Simulation summary

According to r²SCAN+rVV10, In4Te3Se (space group P2/c) has a formation energy of -0.4 eV/atom. At the PBEsol level, ZnTa₂O₆ (space group R3) shows a formation energy of -2.6 eV/atom. At the r2SCAN level, CrFe₂Co₄Pt₉ (space group P4/mmm) shows a formation energy of -0.2 eV/atom. At the r2SCAN level, CoAl2 (space group Fd-3m) shows a formation energy of -0.4 eV/atom. At the r2SCAN level, Pb₂Ta₂O₇ (space group R3̄m) shows a formation energy of -2.5 eV/atom. At the r2SCAN level, Y₂MnRh₅B₂ (space group P4/mbm) shows a formation energy of -0.8 eV/atom. At the r²SCAN+U level, CaMnFeO₄ (space group Pnma) shows a formation energy of -2.3 eV/atom. According to r2SCAN, Y₄SiTe₄ (space group I4/m) has a formation energy of -1.4 eV/atom. At the PBE0 level, Al₃F₁₁ (space group P2₁/c) shows a formation energy of -3.2 eV/atom. According to r²SCAN+rVV10, Tl₂ReTc₃O₁₆ (space group P1̄) has a formation energy of -1.4 eV/atom. According to r2SCAN, NaGdCd₁₀O₈S₄ (space group P1) has a formation energy of -1.3 eV/atom. At the r²SCANh level, MgZn₃Se₄ (space group P4̄3m) shows a formation energy of -1.0 eV/atom. According to r2SCAN, Rh2InAl (space group P4/mmm) has a formation energy of -0.8 eV/atom. According to r2SCAN, ε-Zn(OH)₂ has a formation energy of -1.3 eV/atom. Measurements on Zn(OH)2 (P212121) find a formation enthalpy of -1.33 eV/atom (orthorhombic). According to r2SCAN, Cs₈Zr₄Ti₁₀TaSiAsO₃₅ (space group P1) has a formation energy of -3.0 eV/atom. According to HSE06, La₃YO₆ (space group R3̄) has a formation energy of -3.6 eV/atom.